- B2 Ta3 (No. 127), boron-site fluorine (FB), 1/12 substitution: r²SCAN+SOC average DOS within approximately ±0.4 eV of the Fermi level 0.277 states/eV per atom
- In2 La2 Pd1 (No. 12), (010) face, film 4.0 angstroms in thickness: r2SCAN mean distance to the closest neighbouring atom 2.796 Å, z_max − z_min of the slab's atomic positions 3.005 Å, shortest interatomic distance 2.705 Å